{"compound": "Pt5Ag6", "space_group": "C2/m", "method": "EAM (force field)", "lowest optical phonon at the zone centre (negative if imaginary) [cm⁻¹]": 49.32}
{"compound": "In4Bi3Sb", "space_group": "P-43m, No. 215", "method": "LAK", "remark": "doubtful: it includes the strain energy of another functional's geometry", "energy of mixing from InSb and InBi in the F-43m structure [meV/atom]": 4.175}
{"compound": "TaW3S4Se4", "space_group": "Imm2, No. 44", "system": "neutral antisite Se on the S sublattice (Se_S) (next to 1 Ta and 2 W), 24-atom simulation cell", "method": "rev-vdW-DF2", "density of states within about 0.4 eV of the Fermi level [states/eV per atom]": 0.279}
{"compound": "(111)-oriented CrRh3 surface", "space_group": "Pm-3m, No. 221", "system": "8.6 Å thick layer", "method": "r2SCAN", "work function [eV]": 4.74}
{"compound": "Hf2Ti2SnS10", "space_group": "C2/m", "method": "HSE12s", "calculated band gap [eV]": 1.30}
{"compound": "BaSrCuAsO", "space_group": "Pm, No. 6", "method": "MACE-MPA-0 (machine-learned potential)", "volume [Å³ per atom]": 23.1}
{"compound": "CsNaHgS2", "space_group": "C2/m, No. 12", "method": "r2SCAN", "lattice constant a [Å]": 6.611, "lattice constant b [Å]": 14.82, "lattice constant c [Å]": 6.269}
{"compound": "AgAuCl4", "space_group": "C2/c", "system": "sheet, 2 layers", "method": "TASK", "ionization potential [eV]": 7.08}